Calculated properties

We ran LAK on Ca2HgSb (space group Fm-3m) and found that its density of states within about 0.2 eV of the Fermi level is 0.710 states/eV per atom and its mean Fermi velocity is 5.830 10⁵ m/s.
When ZrTiGe2 (space group Pmma) (+1% biaxial strain in the (001) plane) is calculated with MACE-MPA-0 (machine-learned potential) (remark: doubtful), the volume is 18 Å³ per atom.